Computed values

## corundum-structured Al2O3(11−20) covered by Cu3Au(111)
r2SCAN+rVV10 with HSE06 band edges results
Schottky barrier Φ_n: 3.43 eV

## hexagonal GaS(0001) contacted by fcc Au(111)
r2SCAN+rVV10 with HSE06 band edges results
remark: this method failed a lab check: a barrier's change between two metals on one substrate
Schottky barrier Φ_n: 0.587 eV
Schottky barrier Φ_p: 1.69 eV
measured: Au on GaS: Schottky barrier for holes 0.75 eV

## cubic AlSb(111)B contacted by hexagonal YCu5(0001), fit 2
r2SCAN+rVV10 with HSE06 band edges results
remark: this method failed a lab check: a barrier's change between two metals on one substrate
Schottky barrier Φ_n: 1.14 eV
Schottky barrier Φ_p: 0.416 eV

## R-3m Ti5Al2C3(0001) on P63mc GaN(0001)A, fit 2
r2SCAN+rVV10 with HSE06 band edges results
remark: this method failed a lab check: a barrier's change between two metals on one substrate
Schottky barrier Φ_n: 1.63 eV
Schottky barrier Φ_p: 1.57 eV